First-principles data

| formula | system | theory | remark | result |
|---|---|---|---|---|
| GaN | defect pair of a missing Ga atom and F in an interstitial position, charge +1, spin 3/2, about C3v symmetry, nucleus: Ga with 4 N at 1.94 to 1.96 Å, 4.71 Å from the atom with the most spin, mean of 6 alike | HSE06 | a state with opposed spins is lower; the ground state is unsure; the isotropic part lacks core polarization | ⁶⁹Ga isotropic hyperfine coupling 1.86 MHz; ⁶⁹Ga anisotropic hyperfine parameter b (A∥ = a + 2b) 0.70 MHz |
| Cl-covered Si(110) | neutral Ge atom on Si's site, 1.25 nm² cell | r2SCAN+rVV10 | this method missed its lab check; includes the strain of a crowded layer | ΔE_seg from layer 6 to the surface layer, negative when the atom prefers the surface layer 0.35 eV; E(layer 2) − E(layer 6) -0.02 eV; segregation energy from the sixth atomic layer to the third atomic layer, negative if favourable 0.01 eV; E_seg, 6th → 4th layer (negative if favorable) 0.00 eV |
| dissociative electron ionisation of an isolated SiCl2(PH3) molecule into SiCl(PH3)⁺, atomic chlorine and 2 outgoing electrons | - | ωB97M-V//ωB97X-D3(BJ) | not checked against measurements | thermochemical onset at 0 K 10.70 eV |
| gaseous CF3CF=CHF | name: (Z)-1,2,3,3,3-pentafluoropropene | ωB97M-V//ωB97X-D3(BJ) | the ion is twisted about the double bond; the ion is at best metastable | adiabatic electron affinity -0.04 eV |
| gas-phase reaction SiCl3(CH2CH2CH3) + SiH3OH → SiCl2(OSiH3)(CH2CH2CH3) + HCl | second reactant: a molecular model of a lone silanol, in its smallest model; surface modeled: silica | ωB97M-V//ωB97X-D3(BJ) | not checked against measurements; part of the path wasn't followed, so the barrier may be higher | activation enthalpy at 298 K relative to the separated reactants on the singlet surface 58.0 kJ/mol |
| aqueous-phase Si–O bond scission by HF + H3O⁺ in the SiO2 model cluster Si(OSiH3)2(OH)-OSiH3 | with 3 extra water molecules treated explicitly, 1 mol L⁻¹ preassembled etchant, via an associative pathway | DLPNO-CCSD(T)/CBS//B3LYP-D4 plus ωB97M-V/SMD solvation | this method missed its lab check; the change with temperature is unreliable | per-bond log10 TST rate (rate in s⁻¹) for 1 M preassociated etchant at T = 80 °C -0.5 |
| bare W(110) | reaction C4H10O3P* + H2O → BuPO3H2 + OH* at a full inhibitor layer of butylphosphonic acid (bound by BuPO3H2 → PC4H10O3* + ½ H2; 5.4 per nm²), 1.48 nm² cell | rev-vdW-DF2//r2SCAN+rVV10 | r2SCAN+rVV10 missed its lab check on layers' densities and losses; other bonds change too | reaction energy from the separated reactants to the adsorbed products 0.63 eV; overall reaction energy, separated reactants to separated products 1.49 eV; by-product desorption energy 0.86 eV |
| decomposition of adsorbed SiCl3OC(CH3)(CHC(CH3)(O)) to adsorbed acetylacetonate and adsorbed SiCl3 on the silicon-terminated (011) face of RhSi in the MnP structure (indexed with b < a < c) | acac: acetylacetonate | harmonic transition-state theory on r2SCAN+rVV10//rev-vdW-DF2 | the same calculation in rev-vdW-DF2 missed its lab check on barriers | log10(k_rev/s⁻¹) at 300 °C, per site at unit coverages -3.9; log₁₀ of the surface reaction probability per collision from the gas phase at 300 °C -0.3 |
| gas-phase dissociative electron attachment e⁻ + Ta(NEt)Cl3 → TaCl3 + NEt⁻ | - | PBE0-D3(BJ)//ωB97X-D3(BJ) | not checked against measurements; a ground state's spin is unsure | thermochemical onset at 0 K 5.87 eV |
| unsupported 5-cation-layer ZrO2 (101) slab cleaved from the tetragonal P42/nmc phase | both surfaces with 1 × (2 F in place of one O) per 45 Å² cell each, indexed to a 3.6 Å × 3.6 Å × 5.2 Å cell | r2SCAN+rVV10 | not checked against measurements | (d_1,2 − d_bulk)/d_bulk for cation planes numbered from the surface (mean over both sides of the slab) -0.2 %; (d_2,3 − d_bulk)/d_bulk for cation planes numbered from the surface (mean over both sides of the slab) 0.1 % |
| aqueous Si–N bond cleavage in Si(OH)3-N(SiH3)2 (Si3N4 cluster model) by H2O with the assistance of H3PO4 | associative pathway, 3 additional explicit waters, etchant concentration 1 mol/L | PBE0-D3(BJ)/SMD//B3LYP-D4 | this method missed its lab check; in ωB97M-V/SMD it lies below a neighboring minimum, so is no barrier from that side | Gibbs energy ΔG of transition state 2 (transfer of hydrogen) relative to the infinitely separated reactants at 25 °C 47.1 kJ/mol; Gibbs free energy of TS3 (Si-N bond cleavage) relative to the separated reactants at 25 °C 46.5 kJ/mol |
| TiCl4(g) + 4 SiH4(g) → TiSi2(s) + 2 SiCl2(g) + 8 H2(g) | - | r2SCAN+rVV10//rev-vdW-DF2 | this method missed its lab check, putting depositions too far uphill | electronic energy change of the reaction, ΔE 3.18 eV; thermodynamic driving force as ΔG of reaction at 200 °C, each gas at 1 bar 0.11 eV; thermodynamic driving force as ΔG of reaction at 300 °C, each gas at 1 bar -0.47 eV; thermodynamic driving force as ΔG of reaction at 400 °C, each gas at 1 bar -1.06 eV |